With r2SCAN meta-GGA, we obtain for the (21-31) twin boundary in hcp Ti (remark: not checked against measurements) a bulk cleavage energy on the grain boundary planes of 4.08 J/m².